1. a-InGaZnO4, Zn atom (bonded to 4 O; 2.49 Å from the defect) at an O vacancy (charge +2; the missing O was bonded to 2 Ga and 1 Zn; nearest metals Ga at 1.6 Å, Zn at 1.9 Å, Zn at 2.5 Å, Ga at 2.8 Å and Zn at 3.1 Å): DFT-r2SCAN (remark: such values missed their lab check; a learned potential made the glass; includes a lasting rearrangement of the glass) zinc-67 quadrupolar coupling C_Q 17.8 MHz, EFG asymmetry parameter η 0.88
2. TiBr4* + AlH3* -> AlH3Br* + TiBr3* on γ-TiAl(110) with Al termination: RPBE//rev-vdW-DF2 (remark: a lower path, on which other bonds change too, may exist) activation energy relative to the separately adsorbed reactants 0.92 eV
3. shorted MIM capacitor with a wurtzite AlN(0001) dielectric and Pt(110) electrodes, 8 cation layers thick, fcc Pt strained to match the film, abrupt interfaces, single domain, layers numbered along the polarization direction: r²SCAN+rVV10 (remark: not checked against measurements; an electrode reconstructed) cation ⟨q_Bader⟩ in cation layer 7 2.40 e, cation ⟨q_Bader⟩ in cation layer 8 2.35 e
4. reaction Mo(N(CH3)2)2* → Mo(N(CH3)2)* + N(CH3)2* on Si-terminated Mo3Si(110): optB88-vdW//rev-vdW-DF2 (remark: the same calculation in rev-vdW-DF2 missed its lab check) forward activation barrier from the adsorbed reactant 0.66 eV
5. amorphous InGaO_x (In/Ga = 1/2), O atom (bonded to 2 In and 1 Ga; 2.54 Å from the defect) at interstitial H (charge -1; as H on metal; nearest metals In at 1.8 Å, In at 2.0 Å, Ga at 2.8 Å, In at 3.0 Å and In at 3.6 Å): HSE06 on r²SCAN geometries (remark: such values missed their lab check; a learned potential made the glass; usually not the lowest form at this charge; includes a lasting rearrangement of the glass) oxygen-17 quadrupolar coupling C_Q -3.69 MHz
6. the reaction SiClCH2CHCH2* → CH2CHCH2* + SiCl* on Si-terminated MnP-type RhSi(011) (axes b < a < c): harmonic transition-state theory on RPBE//rev-vdW-DF2 log₁₀ of the forward rate constant k_f (s⁻¹) at 200 °C 9.7, log₁₀ of the forward rate constant k_f (s⁻¹) at 300 °C 10.5, log₁₀ of the forward rate constant k_f (s⁻¹) at 400 °C 11.0, log₁₀(k_−1/s⁻¹), reverse step, per site with θ = 1 for each reacting adsorbate, T = 300 °C 7.2
7. asymmetric 35.4° grain boundary (1 -4 1)/(-11 -4 5) (Σ27) in fcc Rh: DFT-r2SCAN (remark: not checked against measurements) grain boundary formation energy 1.65 J m-2
8. bilayer of α-In2Se3 (fourfold side up) on α-In2Se3 (fourfold side down) in AbBcA AcBbA stacking, -1% equibiaxial strain, bottom-up stacking notation, uppercase anions: optB86b-vdW (remark: not checked against measurements; a layer's own planes slip at some shifts, so it may keep its form only by symmetry; sensitive to the choice of valence shells) total energy relative to the AbBcA BaCcB stacking 105.82 meV per unit cell, interlayer separation measured between the facing planes of atoms 3.772 Å
9. YPtP in P-6m2, r2SCAN-optimized geometry: r²SCAN + SOC ballistic conductance per unit area across the (0001) plane 0.393 ×10¹⁵ S/m², ballistic conductance per unit area across the (10-10) plane 0.404 ×10¹⁵ S/m², ballistic conductance per unit area across the (11-20) plane 0.402 ×10¹⁵ S/m², ballistic conductance per unit area across the (10-11) plane 0.450 ×10¹⁵ S/m²
10. pair of neutral Br and Rh atoms in vacuum, most stable electronic state found, plus sign indicates excess positive charge on the Rh side: scalar-relativistic r²SCAN (remark: the basis may hold a barely bound electron too tightly) dipole moment with the atoms 0.35 Å apart -1.94 D, dipole moment with the atoms 0.4 Å apart 0.08 D
11. V_O–2H complex near the a-Al2O3/bixbyite In2O3(001) interface, z = 0.1 Å into amorphous Al2O3, with z = 0 at interface 1: DFT-HSE06 (remark: one site in one model; the passivant doesn't stay bonded at the defect; the defect moves or rebonds away from this site) total spin magnetisation in charge state +4 0.00 μ_B
12. gaseous CH2CHO, name: vinoxy radical: ωB97X-D3(BJ) zero-point vibrational energy 1.165 eV, lowest harmonic vibrational wavenumber 447 cm-1, highest ν_harm 3287 cm-1
13. slab model of the tetragonal HfO2 (101) surface (P42/nmc, free-standing, 5 cation layers), Miller indices based on a 3.6 × 3.6 × 5.2 Å unit cell, replacement of 3 O with 2 N, 1 such per 45 Å² cell on each surface: r²SCAN+rVV10 (remark: the same calculation in HSE06 missed its lab check; it may have no barrier to the lower form; only metastable; the k-mesh can miss a band edge) mean bulk-based ionization potential (IP) of the top and bottom surfaces 7.18 eV
14. pair of neutral Al and Tc atoms in vacuum, lowest potential curve found, separated-atom asymptote set to zero: scalar-relativistic ωB97M-V (remark: not checked against measurements) V(r = 0.5 Å) 1079.9 eV, V(r = 0.6 Å) 607.3 eV, V(r = 0.7 Å) 370.8 eV, V(r = 0.8 Å) 236.8 eV, V(r = 0.9 Å) 152.7 eV, V(r = 1 Å) 97.76 eV
15. the gas-phase reaction Si(CH3)3(NHSi(CH3)3) + cyclo[OSiH2OSiH2] → Si(CH3)3(NHSiH2OSiH2OSi(CH3)3), second reactant: a molecular model of a siloxane ring of two Si; surface modeled: silica: transition-state theory with Eckart tunneling on ωB97M-V//ωB97X-D3(BJ) (remark: not checked against measurements) log10(k_∞/k_coll) at 100 °C -13.3, log10(k_∞/k_coll) at 200 °C -12.0, log10(k_∞/k_coll) at 300 °C -11.2, log10(k_∞/k_coll) at 400 °C -10.6
16. the gas-phase reaction Te(OEt)2 → Te(OH)(OEt) + C2H4: ωB97M-V//PBE0-D3(BJ) (remark: not checked against measurements) one-step activation enthalpy at 298 K 248.8 kJ mol⁻¹, ΔG‡ (298 K, 1 bar), one step 243 kJ mol⁻¹, ΔG‡ (500 K, 1 bar), one step 239 kJ mol⁻¹, ΔG‡ (700 K, 1 bar), one step 235 kJ mol⁻¹